Simulation summary

* C4H5AgN2 (space group P21/c): r2SCAN+rVV10 electron effective mass along a 1.6 mₑ, me* (⊥ ab) 1.9 mₑ, b-axis electron effective mass 2.8 mₑ
* MgSb₂H₄F₁₆ (space group P-1): r2SCAN+rVV10 conduction-band effective mass at 14° from [011] 0.86 mₑ, me* at 23° from the (010) plane normal 0.96 mₑ, me* (8° from [100]) 0.97 mₑ
* Mg₅I₂O₁₂ (space group P1): DFT (r2SCAN) conduction-band effective mass at 3° from [1−11] 0.55 mₑ, conduction-band effective mass at 29° from [10−1] 0.61 mₑ, conduction-band effective mass at 26° from [011] 0.62 mₑ
* K₂AgAlH₆ (space group I4/mmm): DFT (r2SCAN) electron effective mass in the ab plane 1.1 mₑ, me* along c 1.3 mₑ
* NpO2(SO4) (space group P21/c): DFT (r2SCAN) me* (8° from [100]) 28 mₑ, me* at 8° from the ab-plane normal 46 mₑ
* Rb₂CuAuF₆ (space group I4/mmm): DFT (r2SCAN) electron effective mass in the ab plane 1.1 mₑ
* ordered CaTe₀.₅S₀.₅ (space group R-3m): r2SCAN+rVV10 electron effective mass in the ab plane 0.39 mₑ, me* along c 0.41 mₑ
* Fe₄Nb₂O₉ (space group Cc): r2SCAN+U me* at 19° from the ab-plane normal 2.3 mₑ, me* (19° from [100]) 3.9 mₑ, b-axis electron effective mass 8.7 mₑ
* ordered CsI₀.₈Cl₀.₂ (space group Immm): r2SCAN+rVV10 b-axis electron effective mass 0.37 mₑ, me* along c 0.38 mₑ, electron effective mass along a 0.39 mₑ
* BiGaO3 (space group P4mm): DFT (r2SCAN) electron effective mass in the ab plane 0.36 mₑ, me* along c 0.42 mₑ
* Li2MnV(P2O7)2 (space group P1): r2SCAN+U conduction-band effective mass at 5° from [11−1] 19 mₑ, electron effective mass m* along a direction tilted 31° from the reciprocal axis a* 32 mₑ
* NaMgAl(SO₄)₃ (space group R3c): DFT (r2SCAN) electron effective mass in the ab plane 0.53 mₑ, me* along c 0.56 mₑ
* LiLaBiH (space group P4/nmm): DFT (r2SCAN) electron effective mass in the ab plane 0.37 mₑ, me* along c 1.0 mₑ
* Rb2NaGeBr5 (space group Cmc21): r2SCAN+rVV10 me* along c 0.56 mₑ, electron effective mass along a 0.68 mₑ
* scheelite-type sodium periodate (space group I4₁/a): DFT (r2SCAN) electron effective mass in the ab plane 0.58 mₑ, me* along c 0.59 mₑ
* FrFe(SeO₄)₂ (space group R-3): r2SCAN+U electron effective mass in the ab plane 9.3 mₑ
* CsBiFeCl₆ (space group C2): r2SCAN+U+rVV10 electron effective mass m* along a direction tilted 3° from the reciprocal axis a* 9.7 mₑ
* HfHSeI (space group R3m): r2SCAN+rVV10 electron effective mass in the ab plane 1.5 mₑ, me* along c 0.41 mₑ
* C₁₃H₁₂FNO₄ (space group P-1): r2SCAN+rVV10 electron effective mass along [10−1] 1.7 mₑ
* Cu₂CdO₄ (space group I4₁/a): DFT (r2SCAN) electron effective mass in the ab plane 1.5 mₑ, me* along c 5.4 mₑ
* EuHf(AsO₄)₂ (space group C2): DFT (r2SCAN) b-axis electron effective mass 0.46 mₑ, me* (⊥ bc) 0.63 mₑ, me* along c 0.74 mₑ
* Na₂CaIrCl₈ (space group P2/m): r2SCAN+rVV10 conduction-band effective mass at 7° from [10−1] 33 mₑ
* Ca2MgWO6 (space group I4/m): DFT (r2SCAN) electron effective mass in the ab plane 2.2 mₑ, me* along c 1.0 mₑ
* C11H16BNO4 (space group P21): r2SCAN+rVV10 electron effective mass along a 1.3 mₑ, b-axis electron effective mass 3.3 mₑ